DFT results

r²SCAN gives a MgPdTeO6(0001) slab in P-31c a surface energy σ of 0.71 J/m^2.